Computed values

Q: What does HSE06-D3(BJ)//r²SCAN+rVV10 give for the reaction Al(acac)* + F* + Sn(acac)2(g) → Al(acac)2* + SnF(acac)(g) at a top Al atom (originally bonded to 4 F and 2 O) on amorphous AlOF (in a rebuilt form of the surface, 1.39 nm² cell) (remark: not checked against measurements; a state may be metastable; one site of one small amorphous model)?
A: The energy change on ligand uptake is 0.29 eV.

Task: estimate the RPBE//r²SCAN+rVV10 result for the reaction Zr* + Hacnac(g) → Zr(acnac)* + H* (on O) (acnac = 4-iminopent-2-en-2-olate) at a top Zr atom (originally bonded to 6 O) on ZrO<sub>2</sub>(-111) (monoclinic phase, bare surface) (1.33 nm² surface cell) (remark: not checked against measurements).
Answer: energy change on ligand uptake -0.40 eV

Task: estimate the rev-vdW-DF2//r²SCAN+rVV10 result for the reaction Hf* + CH3OH(g) → Hf(OCH3)* + H* (on O) at a top Hf atom (originally bonded to 6 O) on HfO<sub>2</sub>(-111) (monoclinic phase, bare surface) (1.31 nm² surface cell) (remark: not checked against measurements).
Answer: energy change on ligand uptake -1.60 eV

Task: estimate the rev-vdW-DF2//r²SCAN+rVV10 result for the reaction Hf* + F* + HBr(g) → HfBr* + HF(g) at a top Hf atom (originally bonded to 6 F) on HfOF<sub>2</sub> in the amorphous phase (1.39 nm² surface cell) (remark: not checked against measurements; one site of one small amorphous model).
Answer: energy change on ligand uptake 0.29 eV

Task: estimate the r²SCAN+rVV10 result for the reaction Zr* + F* + H2(g) → ZrH* + HF(g) at a top Zr atom (originally bonded to 6 F) on β-ZrF<sub>4</sub>(100) slab (1.54 nm² surface cell) (remark: not checked against measurements).
Answer: energy change on ligand uptake 2.37 eV

Task: estimate the ωB97M-V//r²SCAN+rVV10 result for the reaction Zn(CH3COO)* + F* + CH3COOH(g) → Zn(CH3COO)2* + HF(g) at a top Zn atom (originally bonded to 4 F and 1 O) on fluorine-passivated wurtzite ZnO(10-10) with 11.9 fluorine atoms per nm² (1.34 nm² surface cell) (remark: not checked against measurements; the surface is metastable, as it has a lower form).
Answer: energy change on ligand uptake -0.98 eV

Task: estimate the r²SCAN+rVV10 result for the reaction InCl3(CO)* + CO(g) → InCl3(CO)2* at a top In atom (originally bonded to 5 O) on clean bixbyite In<sub>2</sub>O<sub>3</sub>(111) (1.78 nm² surface cell) (remark: not checked against measurements; a state may be metastable).
Answer: energy change on ligand uptake -0.24 eV

Q: What does r²SCAN+rVV10 give for the reaction Sc* + F* + CH4(g) → Sc(CH3)* + HF(g) at a top Sc atom (originally bonded to 6 F) on ScF3(100) at its sixfold site (1.62 nm² cell) (remark: not checked against measurements)?
A: The energy change on ligand uptake is 2.71 eV.

Task: estimate the r²SCAN+rVV10 result for the reaction Al* + F* + Hacac(g) → Al(acac)* + HF(g) at a top Al atom (originally bonded to 5 F) on α-AlF3(01-12) at its fivefold site (1.92 nm² cell) (remark: not checked against measurements).
Answer: energy change on ligand uptake -1.24 eV

Q: What does ωB97M-V//r²SCAN+rVV10 give for the reaction Y(hfac)2* + F* + Hhfac(g) → Y(hfac)3* + HF(g) at a top Y atom (originally bonded to 8 F) on (010) YF<sub>3</sub> (1.66 nm² surface cell) (remark: not checked against measurements; a state may be metastable; crowded by its periodic images)?
A: The energy change on ligand uptake is 1.41 eV.

Q: What does ωB97M-V//r²SCAN+rVV10 give for the reaction AlH* + F* + SiH4(g) → AlH2* + SiH3F(g) at a top Al atom (originally bonded to 3 O and 3 F) on fluorinated α-Al2O3(0001), with 15.3 F per nm² (1.37 nm² cell) (remark: not checked against measurements)?
A: The energy change on ligand uptake is 1.01 eV.

Q: What does ωB97M-V//r²SCAN+rVV10 give for the reaction ZrH* + F* + H2(g) → ZrH2* + HF(g) at a top Zr atom (originally bonded to 6 F) on β-ZrF4(100) (1.54 nm² cell) (remark: not checked against measurements)?
A: The energy change on ligand uptake is 2.06 eV.

Q: What does r²SCAN+rVV10 give for the reaction Si* + F* + HI(g) → SiI* + HF(g) at a top Si atom (originally bonded to 3 O and 1 F) on amorphous SiO<sub>2</sub> with 4.1×10¹⁴ F atoms/cm² (1.45 nm² surface cell) (remark: not checked against measurements; one patch of a glass that a learned potential made)?
A: The energy change on ligand uptake is 0.81 eV.

Q: What does HSE06-D3(BJ)//r²SCAN+rVV10 give for the reaction Ga(Me2amd)2* + F* + H(Me2amd)(g) → Ga(Me2amd)3* + HF(g) (Me2amd = N,N'-dimethylacetamidinate) at a top Ga atom (originally bonded to 3 F and 2 O) on fluorinated beta-Ga<sub>2</sub>O<sub>3</sub>(010), 11.6 F/nm² (1.37 nm² surface cell) (remark: not checked against measurements; a state is an ion pair, not a neutral adsorbed molecule; a state may be metastable; the surface is metastable, as it has a lower form)?
A: The energy change on ligand uptake is 0.30 eV.

Task: estimate the HSE06-D3(BJ)//r²SCAN+rVV10 result for the reaction Zn* + Cl* + CH3OH(g) → Zn(OCH3)* + HCl(g) at a top Zn atom (originally bonded to 4 Cl) on exposed (100) plane of delta-phase ZnCl<sub>2</sub> (1.82 nm² surface cell) (remark: not checked against measurements).
Answer: energy change on ligand uptake 0.69 eV

Q: What does rev-vdW-DF2//r²SCAN+rVV10 give for the reaction Ni(hfac)* + Cl* + Hhfac(g) → Ni(hfac)2* + HCl(g) at the added Ni atom (originally bonded to 4 Cl) on NiCl2(10-14) with one added NiCl2 unit (1.44 nm² cell) (remark: not checked against measurements; crowded by its periodic images)?
A: The energy change on ligand uptake is -0.06 eV.